Formula & Symmetry & Method & Result \\
\hline
In4Rh2LaCa & #38 & r2SCAN & average Bader volume of Ca 14.3 Å^3; average Bader volume of La 23.0 Å^3; average Bader volume of Rh 23.8 Å^3; average Bader volume of In 24.2 Å^3 \\
MnNa6Se4 & #186 & r2SCAN+rVV10 & average Bader volume of Na 10.3 Å^3; average Bader volume of Mn 14.5 Å^3; average Bader volume of Se 47.2 Å^3 \\
SnBa3Cl8 & #139 & r2SCAN+rVV10 & average Bader volume of Ba 26.2 Å^3; average Bader volume of Sn 22.8 Å^3; average Bader volume of Cl 31.9 Å^3 \\
Pd2CoLa6 & #14 & r2SCAN & average Bader volume of La 30.6 Å^3; average Bader volume of Co 23.6 Å^3; average Bader volume of Pd 33.6 Å^3 \\
Tl2AgGeBr5 & Cmc21 & r2SCAN+rVV10 & average Bader volume of Tl 30.8 Å^3; average Bader volume of Ag 22.7 Å^3; average Bader volume of Ge 18.4 Å^3; average Bader volume of Br 34.2 Å^3 \\
AgMg2GaS4 & I-42m & r2SCAN & average Bader volume of Ag 22.8 Å^3; average Bader volume of Mg 6.3 Å^3; average Bader volume of Ga 12.4 Å^3; average Bader volume of S 32.2 Å^3 \\
La4Sr2P3O2 & #139 & r2SCAN+rVV10 & average Bader volume of Sr 21.3 Å^3; average Bader volume of La 22.1 Å^3; average Bader volume of P 38.5 Å^3; average Bader volume of O 13.7 Å^3 \\
BiSnIn3 & #12 & r2SCAN+rVV10 & average Bader volume of In 26.5 Å^3; average Bader volume of Sn 28.3 Å^3; average Bader volume of Bi 32.9 Å^3 \\